Simulation summary

Q: What does HSE06 hybrid DFT give for a substitutional iridium impurity at the osmium site in monoclinic OsSbTe (space group P2$_1$/c) (sublattice concentration 1/16) (remark: doubtful: it includes the strain energy of another functional's geometry)?
A: The substitution energy E$_{sub}$ is -0.20 eV.